Simulation summary

| compound | system | method | remark | result |
|---|---|---|---|---|
| amorphous InGaZnO$_{4}$ cooled from the melt at 3 K/ps | Ga atom (bonded to 4 O; 3.78 Å from the defect) at an O vacancy (charge +2; the missing O was bonded to 1 In and 2 Ga; nearest metals Ga at 2.2 Å, In at 2.5 Å, Ga at 2.7 Å, Ga at 3.2 Å and In at 3.7 Å) | LAK on r2SCAN geometries | such values missed their lab check; a learned potential made the glass; includes a lasting rearrangement of the glass | quadrupole interaction constant C_Q of the ⁷¹Ga nucleus 6.1 MHz |
| second intermediate in the aqueous cleavage of the Si-O bond of Si(OSiH3)F2-OSiH3 (a cluster model of SiO2) by water (helped by HF) | 3 further explicit waters, etchant at 1 mol/L, associative path; at this point: adduct | ωB97M-V/SMD//B3LYP-D4 | - | Wiberg bond index of the Si–O bond to the leaving group 0.66; IAO charge on the central Si atom 1.96 e; IAO charge q(O) of the leaving atom -1.00 e |